{"compound": "(0001) face of ruthenium with 25% of its hcp hollows filled by oxygen in a 2×2 superstructure", "system": "C atom (bonded to H and 2 C) of intact adsorbed acetylacetone (enol), coverage 0.99 per nm²", "method": "RPBE ΔSCF on r2SCAN+rVV10 geometries", "remark": "not checked against measurements", "core-level C 1s binding-energy shift (relative to C bonded to H and 2 C in gaseous Hacac, after adding the adsorbate-free surface's work function) [eV]": -0.76}
{"compound": "bare Mo(110)", "system": "C atom (bonded to O, and to 3 Mo of the surface) of intact adsorbed CO, coverage 0.89 per nm²", "method": "r2SCAN ΔSCF on r2SCAN+rVV10 geometries", "remark": "not checked against measurements", "core-level C 1s binding-energy shift (relative to C bonded to O in gaseous CO, after adding the adsorbate-free surface's work function) [eV]": -7.14, "initial-state part of the C 1s shift (relative to C bonded to O in gaseous CO, after adding the adsorbate-free surface's work function) [eV]": -0.27, "final-state (screening) part of the C 1s shift (relative to C bonded to O in gaseous CO, after adding the adsorbate-free surface's work function) [eV]": -6.87}
{"compound": "monoclinic hafnium dioxide", "system": "carbon–hydrogen complex (C_O–H_i), charge +3, on the O site with 3 Hf at 2.04 to 2.14 Å, atom: C with 1 H at 1.08 Å, 2 O at 1.44 to 1.46 Å and 3 Hf at 2.35 to 2.71 Å, part of the defect", "method": "r2SCAN ΔSCF", "remark": "such values missed their lab check", "core-level C 1s binding-energy shift (relative to interstitial C at charge +4) [eV]": -4.47, "initial-state part of the C 1s shift (relative to interstitial C at charge +4) [eV]": -3.81, "final-state (screening) part of the C 1s shift (relative to interstitial C at charge +4) [eV]": -0.66}
{"compound": "amorphous SiO2 with 4.1 OH groups/nm²", "system": "C atom (in C3H6O; bonded to O and 2 C, and to O of the surface) of reacted acetone (inserted into a surface Si-O bond), coverage 0.69 per nm²", "method": "HSE06 ΔSCF on r2SCAN+rVV10 geometries", "remark": "not checked against measurements; one small patch, and a learned potential made the glass; the surface is metastable, as it has a lower form; other products may be lower", "core-level C 1s binding-energy shift (relative to C bonded to O and 2 C in gaseous acetone) [eV]": 0.68}
{"compound": "bare Si(100) p(2×2) surface with tilted dimers", "system": "C atom (bonded to 3 H and S) of intact adsorbed MeSH, coverage 0.85 per nm²", "method": "r2SCAN ΔSCF on r2SCAN+rVV10 geometries", "remark": "not checked against measurements; at best metastable, as a reacted form is lower; less sure, as electrons probably drifted into a level that the hole pulls down", "core-level C 1s binding-energy shift (relative to C bonded to 3 H and S in gaseous MeSH) [eV]": -0.86, "final-state (screening) part of the C 1s shift (relative to C bonded to 3 H and S in gaseous MeSH) [eV]": -2.36}
{"compound": "SiO2 on the basal planes of 4H-SiC", "system": "C atom (bonded to 1 H at 1.08 Å and 3 Si at 1.86 to 1.87 Å; bonded to the added H; 0.8 Å into the 4H-SiC from the interface at the C face (000-1) of 4H-SiC) at interstitial H (charge 0; spin moment 1 μB; 0.3 Å into the amorphous SiO2 from the interface at the C face (000-1) of 4H-SiC) in a stack", "method": "HSE06 ΔSCF", "remark": "atoms' shifts narrowly missed their lab check; one small model of the interface; the mean of any spin-split line", "core-level C 1s binding-energy shift (relative to the same atom without the defect) [eV]": -0.29}
{"compound": "bare Cu(111)", "system": "C atom (in CO; bonded to O, and to 3 Cu of the surface) of reacted tricarbonyl(1,3-cyclohexadiene)ruthenium (split into C8H8O2Ru (on Cu) and CO (on Cu)), coverage 1.14 per nm²", "method": "RPBE ΔSCF on r2SCAN+rVV10 geometries", "remark": "not checked against measurements; other products may be lower", "core-level C 1s binding-energy shift (relative to C bonded to O and Ru in gaseous Ru(chd)(CO)3, after adding the adsorbate-free surface's work function) [eV]": -2.57}
{"compound": "Ir(111) with one fcc-bound O atom per four top-layer Ir atoms (2×2 periodicity)", "system": "C atom (bonded to 3 H and N; C-N 1.45 Å; one of 2 alike) of intact adsorbed Ta(NMe2)5, coverage 0.98 per nm²", "method": "RPBE ΔSCF on r2SCAN+rVV10 geometries", "remark": "not checked against measurements; at best metastable, as a reacted form is lower", "core-level C 1s binding-energy shift (relative to C bonded to 3 H and N in gaseous Ta(NMe2)5, after adding the adsorbate-free surface's work function) [eV]": -0.16}